First-principles data

compound	space group	system	experiment	method	remark	result
CoAgCu<sub>5</sub>(11-20)	R3m	6.5-Å-thick slab	-	r2SCAN meta-GGA	-	average distance from each atom to its closest neighbor 2.450 angstrom; height difference between the highest and lowest nuclei in the film 5.935 angstrom; shortest interatomic distance 2.267 angstrom
Ti<sub>3</sub>Pt	Pm-3n	Au atom occupying a Pt lattice site, 1 in every 8 substituted	-	PET-OMat-S (machine-learned potential)	-	substitution energy E<sub>sub</sub> 1.24 eV
BaIn2O4	P21/m	-	-	r2SCAN meta-GGA	-	median optical excitation energy 8.692 eV
Au<sub>6</sub>Ag<sub>15</sub>Zn<sub>10</sub>Ni<sub>2</sub>	C2/m	intermediate pair	-	r2SCAN meta-GGA	doubtful	defect–defect interaction energy (negative if attractive) 0.049 eV
In<sub>4</sub>HgSe<sub>3</sub>	Pmn2<sub>1</sub>	-	-	PET-OMat-S (machine-learned potential)	-	bulk modulus 25 GPa
Sc<sub>2</sub>Pd<sub>4</sub>ZnIn	R-3m	Hf atom occupying a Sc lattice site, 1 in every 8 substituted	-	r2SCAN meta-GGA	-	substitution energy E<sub>sub</sub> 0.49 eV
Fe<sub>3</sub>Ni<sub>8</sub>	C2/m	-	-	EAM (force field)	-	bulk modulus 235 GPa
Zr3Rh2AuAl3	P-62m	(10-10) surface, 18.8 Å film	-	MS-B86bl	-	work function Φ 3.75 eV
PdAgZn<sub>2</sub>(110)	Fm-3m	4.3-Å-thick slab	-	TM	-	work function Φ 4.26 eV
Li<sub>2</sub>CaI<sub>4</sub>(110)	C2/m	13.0-Å-thick slab	-	HSE06 hybrid DFT	-	surface energy 0.16 J/m2
ordered Cd<sub>0.5</sub>Hg<sub>0.5</sub>S<sub>0.25</sub>Se<sub>0.75</sub>	R3m	-	-	PBEsol+D3(BJ)	-	theoretical highest occupied to lowest unoccupied eigenvalue gap 0.000 eV
Cs<sub>5</sub>CuBi<sub>2</sub>(11-20)	R-3m	16.1-Å-thick slab	-	rev-vdW-DF2	doubtful	work function Φ 2.43 eV
Cu<sub>6</sub>Ru<sub>6</sub>Nb<sub>3</sub>Ir	P3m1	-	-	OFR2	doubtful: it includes the strain energy of another functional's geometry	ΔH<sub>f</sub> -0.03 eV/atom
Sr<sub>3</sub>BiO<sub>6</sub>	R-3	neutral vacant Sr site, 40-atom supercell, referenced to the pure elements	-	DFT-LDA	doubtful: it includes the strain energy of another functional's geometry	defect formation energy 10.54 eV
RaCrS2	P4/nmm	(001) surface, 9.1 Å film	-	optPBE-vdW	-	mean density of states in a window of roughly ±0.2 eV centred on E<sub>F</sub> 0.159 states/eV per atom; spin polarisation of the electronic states near the Fermi level 85.48 %; largest atomic spin magnetic moment 3.452 Bohr magnetons
GaSe	Fm-3m	-	-	HSE06 hybrid DFT	doubtful	mean density of states in a window of roughly ±0.4 eV centred on E<sub>F</sub> 0.348 states/eV per atom
In<sub>4</sub>NP<sub>3</sub>	Amm2	Ge atom occupying an In lattice site (next to 4 P), 1 in every 16 substituted	-	r2SCAN meta-GGA	-	substitution energy E<sub>sub</sub> -0.14 eV
SbSeCl	P2<sub>1</sub>/m	2D sheet, layer number N = 1	-	PBEsol+D3(BJ)	-	electron affinity (EA) 4.97 eV
Sc<sub>2</sub>Ir<sub>6</sub>B	Fm-3m	Ti atom occupying a Sc lattice site, 1 in every 8 substituted	-	DFT (PBEsol)	-	mean density of states in a window of roughly ±0.4 eV centred on E<sub>F</sub> 0.429 states/eV per atom
NbSi<sub>2</sub>	P3<sub>1</sub>12	-	-	r2SCAN+rVV10	-	mean density of states in a window of roughly ±0.4 eV centred on E<sub>F</sub> 0.301 states/eV per atom
AgAl(100)	P4/mmm	12.8-Å-thick slab	-	r2SCAN+SOC	-	theoretical energy band gap 0.00 eV
Mg<sub>2</sub>TaN<sub>3</sub>	C2/m	Zr atom occupying a Ta lattice site, 1 in every 6 substituted	-	TM	doubtful: it includes the strain energy of another functional's geometry	substitution energy E<sub>sub</sub> 0.57 eV
Sr<sub>2</sub>IrO<sub>3</sub>	Immm	-	-	DFT (PBEsol)	-	average volume per atom 14.8 Å³/atom
Ti<sub>2</sub>RuNi<sub>2</sub>Al<sub>5</sub>(101)	P4/mmm	8.6-Å-thick slab	-	MACE-MPA-0 (machine-learned potential)	-	surface energy 2.20 J/m2
VCuGa<sub>2</sub>	P4/mmm	neutral vanadium on the Ga site, 32-atom supercell, referenced to the pure elements	-	HSE06 hybrid DFT	doubtful: it includes the strain energy of another functional's geometry	defect formation energy 0.57 eV
TaWGe<sub>2</sub>Si<sub>2</sub>(110)	P4/mmm	9.3-Å-thick slab	-	DFT (PBEsol)	-	work function Φ 4.41 eV
Cs<sub>2</sub>NaFeCl<sub>6</sub> double perovskite(110)	Fm-3m	10.9-Å-thick slab	-	HSE06 hybrid DFT	-	largest atomic spin magnetic moment 4.194 Bohr magnetons
TiCo(100)	Pnma	13.0-Å-thick slab	-	MEAM (force field)	-	surface energy 2.69 J/m2
Fe<sub>3</sub>Co<sub>4</sub>Ge<sub>2</sub>(0001)	P-3m1	22.1-Å-thick slab	-	DFT (PBEsol)	-	work function Φ 4.01 eV
TeO<sub>2</sub>(010)	Fdd2	10.6-Å-thick slab	-	DFT (PBEsol)	-	surface energy 0.51 J/m2
BaHf2O5	C2/m	As substituting for O (site 3 of 8), 1 in 30	-	r2SCAN meta-GGA	-	total spin magnetic moment of the cell 1 Bohr magnetons; largest atomic spin magnetic moment 0.411 Bohr magnetons
hcp Co	P6<sub>3</sub>/mmc	-	a = 2.502, c = 4.059 Å (α, hcp)	r2SCAN meta-GGA	-	lattice constant a 2.467 angstrom; c lattice constant 4.016 angstrom